* alpha-palladous chloride: r2SCAN+rVV10 ΔH_f -0.66 eV atom⁻¹ [expt.: formation enthalpy -189.9 kJ/mol (298 K)]
* Na2KBN2 [#139]: r2SCAN+rVV10 ΔH_f -0.68 eV atom⁻¹
* SrGe3 [P63/mmc]: DFT (r2SCAN) ΔH_f -0.30 eV atom⁻¹
* CsAg [Fm-3m]: DFT (r2SCAN) ΔH_f 0.17 eV atom⁻¹